Simulation summary

formula; space group; functional; result
LaHfRh; P4/nmm; r2SCAN meta-GGA; "imaginary dielectric function ε2 (interband only) at 0.5 eV 36; imaginary dielectric function ε2 (interband only) at 0.75 eV 19; imaginary dielectric function ε2 (interband only) at 1 eV 14; imaginary dielectric function ε2 (interband only) at 1.25 eV 17; imaginary dielectric function ε2 (interband only) at 1.5 eV 21; imaginary dielectric function ε2 (interband only) at 2 eV 17"
Cs₅InPb₈; R3̄m; r2SCAN meta-GGA; theoretical lowest direct bandgap including spin-orbit interaction 0.72 eV